gaseous BMe2(dmp), name: (3-dimethylaminopropyl)dimethylborane; ωB97M-V//ωB97X-D3(BJ); E(cation//cation) − E(cation//neutral): -1.23 eV
gaseous Mg(OH)(Me-amd), name: (N,N'-dimethylacetamidinato)(hydroxo)magnesium; ωB97M-V//ωB97X-D3(BJ); E(cation//cation) − E(cation//neutral): -0.21 eV
gaseous InCl2(NiPr2), name: dichloro(diisopropylamido)indium; ωB97M-V//ωB97X-D3(BJ) (remark: the ion is at best metastable); E(cation//cation) − E(cation//neutral): -0.60 eV